Simulation summary

r2SCAN with HSE06 band edges predicts that Zn₃Y on SiO₂ (remark: a learned potential made the glass; doubtful) has a hole barrier of 5.663 eV.
HSE06 gives an interstitial Cl atom at the GaP-on-Si(001) interface (1.69 × 10¹⁴ atoms per square centimeter) an energy relative to the main interface site (as an interstitial, in the interior of Si) of 0.05 eV, an energy relative to the main interface site (as an interstitial, in the interface) of 0.00 eV and an energy relative to the main interface site (as an interstitial, in the interior of GaP) of 0.69 eV.
r2SCAN predicts that a Ta₃Sn/6H-SiC (0001) Schottky junction has an interface energy of 1.51 J/m².
r2SCAN gives an ErGa₃/c-BN (001) Schottky junction an interface energy of 3.05 J/m².
r2SCAN+rVV10 gives Ga(010) on ZrO2(−111) (baddeleyite structure) a spacing of 1.79 Å.
r2SCAN with HSE06 band edges predicts that Ni₃Ir on ZrO₂ (remark: a learned potential made the glass; doubtful) has a hole barrier of 3.443 eV.
r2SCAN predicts that a Hf₂Pd/GaN (0001) Schottky junction has an interface energy of -0.34 J/m².
r2SCAN+rVV10 with HSE06 band edges gives the Ir (111)–ML MoTe₂ interface (remark: this method failed a lab check: a barrier's change between two contacts, against spectra) an electron barrier of 0.789 eV and a hole barrier of 0.587 eV.
r2SCAN gives a TiSi₂/6H-SiC (0001̄) Schottky junction an interface energy of 2.32 J/m².
a dielectric-dependent hybrid with spin–orbit coupling predicts that Ba0.5Pb0.5TiO3/AgNbO3 on AgNbO3(001) has a hole barrier from the first layer into the second of 0.160 eV, a computed first layer's gap of 2.506 eV and a computed second layer's gap of 2.263 eV.
r2SCAN+rVV10 with HSE06 band edges predicts that Fm-3m Ag(100) on P212121 BaGeO3(001) (remark: this method failed a lab check: a barrier's change between two metals on one substrate) has an electron barrier of 1.57 eV and a hole barrier of 3.94 eV.
r2SCAN+rVV10 predicts that the Pt-terminated delafossite-type PtCoO₂ (0001)/CuPd (110) interface has a work of separation of 4.84 J/m², a work of adhesion (at most twice the metal's surface energy) of 3.90 J/m², a contact angle of 0 degrees and a spacing of 2.14 Å.
r2SCAN gives Lu₃Ga on Al₂O₃ (remark: a learned potential made the glass) a work function of the parted electrode of 3.064 eV and a unrelaxed work of separation of 3.716 J/m².
HSE06 with spin–orbit coupling predicts that a ZnS₀.₈₇₅Te₀.₁₂₅/Zn₀.₅₆₂₅Mg₀.₄₃₇₅S heterostructure (substrate: Zn₀.₇₅Mg₀.₂₅S(001)) has an electron barrier from the first layer into the second of 0.186 eV, a hole barrier from the first layer into the second of 0.988 eV, a computed first layer's gap of 2.619 eV and a computed second layer's gap of 3.794 eV.
r2SCAN predicts that amorphous Al2Si2O7 on monolayer MoSe2 (remark: a learned potential made the glass; this method failed its lab check) has an insulator density of 2.375 g/cm³ and an insulator's optical permittivity of 2.264.
r2SCAN+rVV10 with HSE06 band edges gives a cubic ZnGa₂O₄ (100)/t-HfO₂ (001) heterostructure a valence offset (film less substrate) of -0.18 eV and a conduction offset (film less substrate) of -2.06 eV.
dielectric-dependent PBE0 predicts that amorphous Nb0.9Hf0.1O2.1N0.23 on Si (remark: a learned potential made the glass; this method failed its lab check) has a computed insulator gap of 4.479 eV.
r2SCAN+rVV10 predicts that orthorhombic InS (100)/cubic TlBr (110) has a work of separation of 0.15 J/m², a shortest distance across of 3.37 Å and an interface dipole of -0.26 eV.
r2SCAN+rVV10 gives the Sn-terminated 211 MAX-type Zr₂SnC (0001)/Ni (111) interface (remark: this method failed its lab check) a work of separation of 3.30 J/m², a work of adhesion (at most twice the metal's surface energy) of 3.30 J/m² and a contact angle of 70 degrees.
r2SCAN with HSE06 band edges gives TiW on Al₂O₃ (remark: a learned potential made the glass; doubtful) a hole barrier of 4.647 eV.
r2SCAN+rVV10 predicts that face-centered cubic Pt (100)/tetragonal ZnP₂ (001) (remark: this method failed a lab check: work of separation) has a work of separation of 2.75 J/m².
HSE06 with r2SCAN's spin-orbit shift predicts that an InSe/ZrSe₂ heterobilayer has a computed lower sheet's gap of 1.075 eV and a computed upper sheet's gap of 2.388 eV.
r2SCAN+rVV10 with HSE06 band edges gives monolayer InSe on ZrC(100) (remark: this method failed a lab check: a barrier's change between two contacts, against spectra) an electron barrier of 0.087 eV and a hole barrier of 2.325 eV.
r2SCAN+rVV10 gives orthorhombic Sb₂Se₃ (101)/β-BaCu₄S₃ (011) a work of separation of 0.65 J/m², a shortest distance across of 2.46 Å and an interface dipole of -0.09 eV.